First-principles data

We ran rVV10 on ReSeTe (P3m1) (remark: without LO-TO splitting) and found that its top zone-centre optical mode is 219 cm^-1.
We ran vdW-DF-C09 on dicobalt nitride (Pnnm) (remark: without LO-TO splitting) and found that its top zone-centre optical mode is 637 cm^-1.
We ran r2SCAN on SnLiCsF6 (P312) (remark: without LO-TO splitting) and found that its top zone-centre optical mode is 565 cm^-1.
When PdAuNiSn2 (P3m1) (+1% biaxial strain in the (10-10) plane, other dimensions held) is calculated with HSE06 (remark: without LO-TO splitting), the top zone-centre optical mode is 202 cm^-1.
When Sn4PbMgSe6 (P2/m) (+2.4% shear strain between [001] and [010]) is calculated with PBEsol (remark: without LO-TO splitting), the top zone-centre optical mode is 201 cm^-1.
We ran MACE-MPA-0 (machine-learned potential) on Ta2SrBa3S9 (P-3m1) (remark: without LO-TO splitting) and found that its top zone-centre optical mode is 432 cm^-1.
We ran PBEsol on Al3GaN2Sb2 (P-4m2) (remark: without LO-TO splitting) and found that its top zone-centre optical mode is 661 cm^-1.
When CoIrMnGe (F-43m) is calculated with LDA (remark: without LO-TO splitting), the top zone-centre optical mode is 249 cm^-1.
We ran MACE-MPA-0 (machine-learned potential) on Ni3C (R-3c) (+2.4% biaxial strain in the (0001) plane) (remark: without LO-TO splitting) and found that its top zone-centre optical mode is 595 cm^-1.
When V4CoAg (P4/mmm) is calculated with HSE06 (remark: without LO-TO splitting), the top zone-centre optical mode is 321 cm^-1.
We ran r2SCAN on AlK2O2F (P-3m1) (remark: without LO-TO splitting) and found that its top zone-centre optical mode is 678 cm^-1.
We ran PBEsol+D3 on BaSrSeTe (R3m) (remark: without LO-TO splitting) and found that its top zone-centre optical mode is 144 cm^-1.
When CNH6F (R3m) is calculated with HSE06+D3 (remark: without LO-TO splitting), the top zone-centre optical mode is 3158 cm^-1.
We ran r2SCAN on LiNaSeO4 (I-4) (remark: without LO-TO splitting) and found that its top zone-centre optical mode is 869 cm^-1.
When InCoIrLu (F-43m) is calculated with r2SCAN (remark: without LO-TO splitting), the top zone-centre optical mode is 180 cm^-1.
When Lu4Ba3O9 (R32) (+1% biaxial strain in the (0001) plane) is calculated with PBEsol (remark: without LO-TO splitting), the top zone-centre optical mode is 664 cm^-1.